* fluorite CdF2 (Fm-3m, No. 225): PBE lowest optical-branch frequency at the BZ center (negative for an imaginary mode) 200.8 cm^-1, ε∞ (isotropic average) 2.818, orientationally averaged refractive index in the long-wavelength limit 1.679, Δn (ne − no) 0.000 [experimental value: electronic permittivity 2.4 (fluorite, 80 K), refractive index 1.53 (at 5500 nm)]